Simulation summary

r²SCAN run on wurtzite AlN in P63mc, Si on Al's site next to Y on Al's site, charge +1 finished: mean Bader charge on 2 Al atoms at 3.5 Å from the defect centre = 2.40 e, Bader partial charge q on one nitrogen atom lying 3.6 Å from the defect center = -2.27 e, Bader partial charge q on one aluminum atom lying 4.0 Å from the defect center = 2.40 e, mean Bader charge on 3 Al atoms at 4.1 Å from the defect centre = 2.40 e, Bader partial charge q on one aluminum atom lying 4.2 Å from the defect center = 2.40 e, Bader partial charge q on one aluminum atom lying 4.7 Å from the defect center = 2.40 e